{"compound": "BaScCuTe3", "space_group": "Cmcm", "method": "PET-MAD-S 1.6 (machine-learned potential)", "Voigt–Reuss–Hill shear modulus [GPa]": 22.92, "Young's modulus E in the Hill approximation [GPa]": 57.90, "Poisson's ratio (Voigt–Reuss–Hill average)": 0.263, "longitudinal wave speed cL in a polycrystal [km s⁻¹]": 3.475, "transverse sound velocity vt of the polycrystalline aggregate [km s⁻¹]": 1.970, "Debye temperature derived from elastic moduli [K]": 211.2}